Calculated properties

LDA run on ordered Ga₀.₅Al₀.₅N (space group P-4m2, #115) finished: calculated band gap = 2.92 eV